Computed values

crystal; space group; case; theory; remark; substitutional energy [eV]
scandium monotelluride; No. 194; Zr_{Sc}, 1/16 substitution; PBEsol; -; 0.9
rutile vanadium dioxide; -; Ti_{V}, 1/8 substitution; HSE06; doubtful: the cells may be in different spin or electronic states, so their differences needn't come from the stated change; -2.5
Cd4HgSeTe4; No. 8; substitutional vanadium on the Cd site (site 4 of 4), 1/12 substitution; r2SCAN; -; 0.7
intermetallic Fe3Ir; No. 225; Al_{Fe} (next to 8 Fe), 1/24 substitution; r2SCAN; -; -0.5
Ge3Sb2SeTe5; P1; Al substituting for Ge (site 2 of 3), 1 in 9; PET-MAD-S 1.6 (machine-learned potential); doubtful: it includes the strain energy of another functional's geometry; -0.6
CaRhIn4; Pmma; Zn substituting for In (next to 2 Ca, 8 In and 2 Rh), 1 in 16; HSE06; doubtful: it includes the strain energy of another functional's geometry; 0.2
CaZr2TeO8; No. 65; S_{O} (next to 1 Ca, 1 Te and 1 Zr), 1/16 substitution; PBEsol; -; 3.5
La2Co5B4; Fmmm; Pt substituting for Co (site 1 of 3), 1 in 15; PBEsol; -; -0.5
intermetallic ScNbPd14; No. 123; Pt_{Pd} (site 2 of 5), 1/28 substitution; r²SCAN+SOC; doubtful: it includes the strain energy of another functional's geometry; 0.0
TiMo2AlC2 MAX phase; -; Re_{Mo}, 1/16 substitution; PBEsol; -; 0.5
K2Na2SeTe; P4mm; Rb substituting for Na, 1 in 8; PET-MAD-S 1.6 (machine-learned potential); -; 0.8
Sr2CaNi7B2 (strontium calcium nickel boride); No. 12; Cu_{Ni} (6-fold site), 1/21 substitution; PBEsol; -; 0.1
Sn3Si3CGe5; No. 8; As_{Ge} (site 1 of 5), 1/15 substitution; PET-OMat-S (machine-learned potential); -; -0.2
D022 TaPd3; I4/mmm; Zn substituting for Pd (site 1 of 2), 1 in 27; HSE06; -; 0.5
A15 Nb3Ge; Pm-3n; Li substituting for Ge, 1 in 8; AM05; doubtful: it includes the strain energy of another functional's geometry; 3.1
Sn7Ge2Si5; No. 44; Bi_{Sn} (site 6 of 7), 1/14 substitution; MS1; doubtful: it includes the strain energy of another functional's geometry; 0.9